formula; space group; theory; result
orthorhombic Cu2Ag4Au5; Pbam; DFT (r2SCAN); heat of formation 0.0 eV atom⁻¹
rhombohedral CuScS2; R3m; DFT (r2SCAN); "number of 3d electrons per copper atom in filled states 9.7; occupied Cu 3d band centre relative to the VBM -2.05 eV; number of 3d electrons per scandium atom in filled states 1.7; number of 3p electrons per sulfur atom in filled states 4.9; occupied S 3p band centre relative to the VBM -3.74 eV"
Ca2Pt2InGe3; Cm; DFT (r2SCAN); "CIE 1976 lightness 74; CIELAB red-green coordinate a* -2; CIE 1976 b* coordinate 0.00; chroma C* 2"
tetragonal BaMg2IrZn; P4/mmm; DFT (r2SCAN); "Ba 5d partial density of states at the Fermi level per eV per Ba atom 1.00; Ir 5d partial density of states at the Fermi level per eV per Ir atom 0.21; Zn 3d partial density of states at the Fermi level per eV per Zn atom 0.011"
Li3Ce2PaSe6; C2/m; DFT (r2SCAN); "Li–Se nearest-neighbor distance 2.83 Å; Pa–Se nearest-neighbor distance 2.91 Å; Ce–Se nearest-neighbor distance 2.99 Å"
Nd2ReC2; Pnma; DFT (r2SCAN); "Nd 5d partial density of states at the Fermi level per eV per Nd atom 0.47; Re 5d partial density of states at the Fermi level per eV per Re atom 0.48; C 2p partial density of states at the Fermi level per eV per C atom 0.13"
tetragonal LaRhCN; P4/nmm; DFT (r2SCAN); "CIE 1976 lightness 65; CIELAB red-green coordinate a* 2; CIE 1976 b* coordinate -8; chroma C* 9"
monoclinic Sr3Y2UP6; C2/m; r2SCAN+rVV10; "Y-site Vzz 1.43 ×10²¹ V/m²; ηQ(Y) 0.04; U-site Vzz 4.19 ×10²¹ V/m²; ηQ(U) 0.30"
orthorhombic Zr3NbZn2; Cmmm; DFT (r2SCAN); heat of formation -0.2 eV atom⁻¹
tetragonal Hf3Ru5B2; P4/mbm; DFT (r2SCAN); "plasma energy ħω_p 3.33 eV; r.m.s. Fermi speed 3.10 ×10⁵ m/s; figure of merit ρ0λ 15.3 ×10⁻¹⁶ Ω m²; ωp,min 3.05 eV; ωp,max 3.81 eV; ρλ product along the best axis 11.6 ×10⁻¹⁶ Ω m²"
PtIr5S8; F-43m; DFT (r2SCAN); "Pt 5d partial density of states at the Fermi level per eV per Pt atom 0.58; Ir 5d partial density of states at the Fermi level per eV per Ir atom 0.83; S 3p partial density of states at the Fermi level per eV per S atom 0.37"
Cs2Sn(NH2)6; P-3; r2SCAN+rVV10; "convex hull distance ΔE_hull 0.0 meV atom⁻¹; crystal binding energy relative to isolated atoms 3.34 eV atom⁻¹; crystallographic density Dx 3.52 g cm⁻³; formation energy per atom including spin-orbit coupling -0.398 eV atom⁻¹"